Simulation summary

Task: estimate the LC-ωPBE result for wurtzite CdSe (P6₃mc, hexagonal) (on the r2SCAN+rVV10 structure).
Answer: calculated Eg (direct) 6.06 eV
When it is measured, the band gap is 1.7 eV (hexagonal).

Q: What does HSEsol give for tetragonal KN₃?
A: The optical dielectric constant is 2.49.
Experimentally, KN3 (I4/mcm) has an electronic permittivity of 2.3.